Computed values

DD-RSH-CAM gives germanium replacing tellurium (Ge_Te) in BiSbTe3 (space group #10) (ordered alloy, 2n, first shell of 1 Sb plus 2 Bi averaging 3.04 Å) a nearest-neighbour Ge–Sb distance, charge state 0 of 2.80 Å, an off-center displacement of Ge (charge state 0) of 0.30 Å, a nearest-neighbour Ge–Sb distance, charge state -2 of 2.80 Å and an off-center displacement of Ge (charge state -2) of 0.26 Å.